Simulation summary

Formula & Space group & Functional & Result \\
\hline
tetragonal Br1 Cl5 Rb2 Sn1 & I4mm & r2SCAN meta-GGA & mass density 3.330 g/cm³; average nearest-neighbor distance 2.732 Å; cell length a 7.279 Å; lattice parameter c 10.29 Å; mean Br NN distance 2.602 Å; mean Cl NN distance 2.451 Å \\
Y3Pd3Zn2Cd & Amm2 & r2SCAN meta-GGA & mass density 7.558 g/cm³; average nearest-neighbor distance 2.758 Å; cell length a 3.884 Å; length of lattice vector b 12.67 Å; lattice parameter c 7.403 Å; mean interatomic distance between zinc and its 4 nearest neighbouring atoms 2.710 Å \\